DFT results

Compound & Symmetry & System & Functional & Remark & Result \\
\hline
NiSi$_{2}$ & Fm$\bar{3}$m & fluorite-type structure, in tension along [100], other stresses relaxed & r²SCAN & - & strain energy at 15% tensile strain 81.2 meV atom⁻¹; strain energy at 17.5% tensile strain 108.6 meV atom⁻¹; strain energy at 20% tensile strain 139.1 meV atom⁻¹; strain energy at 22.5% tensile strain 172.6 meV atom⁻¹; strain energy at 25% tensile strain 208.5 meV atom⁻¹; strain energy at 27.5% tensile strain 246.3 meV atom⁻¹ \\
InP & P6$_{3}$mc & wurtzite structure, in shear on (10-10) along [-12-10], other stresses relaxed & r²SCAN & - & E$_{strain}$ at shear strain γ = 21% 105.4 meV atom⁻¹; E$_{strain}$ at shear strain γ = 24.5% 136.8 meV atom⁻¹; E$_{strain}$ at shear strain γ = 28% 169.5 meV atom⁻¹; E$_{strain}$ at shear strain γ = 31.5% 202.2 meV atom⁻¹; E$_{strain}$ at shear strain γ = 35% 233.2 meV atom⁻¹ \\
Ge & Fd$\bar{3}$m & ordered alloy formed by replacing 1 out of every 16 Ge atoms with Si, neutral Ge15Si cell of symmetry R3m, in tension along [111], other stresses relaxed & r²SCAN & - & strain energy at 15% tensile strain 186.7 meV atom⁻¹; strain energy at 17.5% tensile strain 238.0 meV atom⁻¹; strain energy at 20% tensile strain 289.2 meV atom⁻¹ \\
CdSe & P6$_{3}$mc & wurtzite structure, in tension along [2-1-10], other stresses relaxed & r²SCAN & - & strain energy at 23.1% tensile strain 123.5 meV atom⁻¹ \\
GaSb & F$\bar{4}$3m & in compression along [111], other stresses relaxed & r²SCAN & - & elastic strain energy per atom under a compressive strain of 0.8% 0.6 meV atom⁻¹; elastic strain energy per atom under a compressive strain of 2% 3.7 meV atom⁻¹; elastic strain energy per atom under a compressive strain of 4% 15.2 meV atom⁻¹; elastic strain energy per atom under a compressive strain of 6% 34.6 meV atom⁻¹; elastic strain energy per atom under a compressive strain of 8% 61.8 meV atom⁻¹; elastic strain energy per atom under a compressive strain of 10% 96.3 meV atom⁻¹ \\
CuI & F$\bar{4}$3m & in shear on (111) along [11-2], other stresses relaxed & r²SCAN & - & E$_{strain}$ at shear strain γ = 42% 111.8 meV atom⁻¹; E$_{strain}$ at shear strain γ = 45.5% 126.0 meV atom⁻¹; E$_{strain}$ at shear strain γ = 46.4% 129.4 meV atom⁻¹; E$_{strain}$ at shear strain γ = 47.2% 132.9 meV atom⁻¹; E$_{strain}$ at shear strain γ = 48.1% 136.2 meV atom⁻¹ \\
Sn & I4$_{1}$/amd & white-tin-type structure, in shear on (110) along [001], other stresses relaxed & r²SCAN & past the first instability in r2SCAN & E$_{strain}$ at shear strain γ = 10.5% 23.6 meV atom⁻¹; E$_{strain}$ at shear strain γ = 12.2% 30.5 meV atom⁻¹; E$_{strain}$ at shear strain γ = 14% 37.5 meV atom⁻¹; E$_{strain}$ at shear strain γ = 17.5% 49.9 meV atom⁻¹ \\
TiO$_{2}$ & P4$_{2}$/mnm & rutile-type structure, in shear on (001) along [010], other stresses relaxed & r²SCAN & - & E$_{strain}$ at shear strain γ = 1.4% 0.8 meV atom⁻¹ \\
WC & P$\bar{6}$m2 & WC-type structure, in compression along [2-1-10], other stresses relaxed & r²SCAN & - & elastic strain energy per atom under a compressive strain of 12% 424.4 meV atom⁻¹; elastic strain energy per atom under a compressive strain of 14% 609.5 meV atom⁻¹; elastic strain energy per atom under a compressive strain of 16% 838.2 meV atom⁻¹; elastic strain energy per atom under a compressive strain of 18% 1112.3 meV atom⁻¹; elastic strain energy per atom under a compressive strain of 20% 1416.7 meV atom⁻¹ \\
W & Im-3m & ordered alloy with Ti on 1 of 16 W sites, neutral W15Ti cell of symmetry Pm-3m, in tension along [100], other stresses relaxed & r²SCAN & - & strain energy at 1% tensile strain 2.1 meV atom⁻¹; strain energy at 2.5% tensile strain 12.7 meV atom⁻¹; strain energy at 5% tensile strain 47.4 meV atom⁻¹; strain energy at 7.5% tensile strain 98.4 meV atom⁻¹; strain energy at 10% tensile strain 160.6 meV atom⁻¹; strain energy at 12.5% tensile strain 230.5 meV atom⁻¹ \\
RuSi & Pm$\bar{3}$m & in shear on (110) along [1-11], other stresses relaxed & r²SCAN & - & E$_{strain}$ at shear strain γ = 1.4% 1.0 meV atom⁻¹; E$_{strain}$ at shear strain γ = 3.5% 6.1 meV atom⁻¹; E$_{strain}$ at shear strain γ = 7% 25.6 meV atom⁻¹; E$_{strain}$ at shear strain γ = 10.5% 58.1 meV atom⁻¹ \\